compound  space group  method  remark  result
P6₃/mmc Zr₂N₂S (0001) with a Fd-3m ZnAl₂S₄ (111) overlayer  -  r²SCAN+rVV10  -  interface separation energy 1.52 J m-2; shortest interfacial contact distance 2.01 Å; interfacial dipole -0.0312 eV
R-3m Bi₂Te₃ (0001) with a F-43m SiC (110) overlayer  -  r²SCAN+rVV10  -  interface separation energy 0.514 J m-2; shortest interfacial contact distance 2.23 Å; interfacial dipole 0.455 eV
CdCl₂/GaS vdW heterojunction  -  r²SCAN+rVV10  -  areal binding energy 10.6 meV/Å^2; interlayer separation 3.36 Å; interfacial dipole -0.0315 eV
wurtzite-derived Mg₂SbN₃  -  r²SCAN  -  E_f -0.53 eV/atom
Fm-3m LuS (100) with a Cmcm ZrSi (010) overlayer  -  r²SCAN+rVV10  -  interface separation energy 2.10 J m-2; shortest interfacial contact distance 2.65 Å; ΔΦ (ZrSi relative to LuS) 2.20 eV
C2/m Nb6C5(11-1) on P-31m SrSb2O6(11-20)  -  r²SCAN+rVV10 with HSE06 band edges  this method failed a lab check: a barrier's change between two metals on one substrate  barrier height Φ_Bn 0.675 eV; barrier height Φ_Bp 4.18 eV
I4₁/a CaWO₄ (001) with a Fm-3m HfN (100) overlayer  -  r²SCAN+rVV10  -  shortest interfacial contact distance 1.98 Å; interfacial dipole -1.34 eV
I-42d CuInS₂ (110)/F-43m SiGe (110)  -  r²SCAN+rVV10 with HSE06 band edges  -  VBM of CuInS₂ relative to SiGe -0.930 eV; CBM of CuInS₂ relative to SiGe -0.750 eV
Fm-3m ScS(100) on Fm-3m SrO(100), fit 2  -  r²SCAN+rVV10  -  shortest interfacial contact distance 1.95 Å; interfacial dipole 1.62 eV
Pbcn BiVO₄ (001) with a P6₃/mmc Ti₂AlN (0001) overlayer  -  r²SCAN+rVV10  this method failed a lab check: work of separation  interface separation energy 3.64 J m-2
Fm-3m CaF₂ (111) with a Fm-3m Li₂O (111) overlayer  -  r²SCAN+rVV10  -  interface separation energy 0.312 J m-2; shortest interfacial contact distance 2.10 Å; interfacial dipole 0.0130 eV
P6/mmm LaCu₂ (0001) with a P6₃/mmc Ti₃Al (0001) overlayer  -  r²SCAN+rVV10  -  interface separation energy 3.44 J m-2; shortest interfacial contact distance 2.42 Å; ΔΦ (Ti₃Al relative to LaCu₂) 0.0497 eV
P4/nmm BaHCl (001) with a P6₃/mmc NbSe₂ (0001) overlayer  -  r²SCAN+rVV10  -  shortest interfacial contact distance 3.37 Å; interfacial dipole 0.0663 eV
P2₁/c TaON (100) with a Fm-3m HfB₁₂ (110) overlayer, coincidence cell 2  -  r²SCAN+rVV10  this method failed a lab check: work of separation  interface separation energy 2.12 J m-2
TiCuGeAs  P4/nmm  r²SCAN  -  E_f -0.46 eV/atom
Ia-3 Lu₂O₃ (110)/P-3m1 La₂O₃ (0001)  -  r²SCAN+rVV10 with HSE06 band edges  -  VBM of Lu₂O₃ relative to La₂O₃ -0.00287 eV; CBM of Lu₂O₃ relative to La₂O₃ 0.439 eV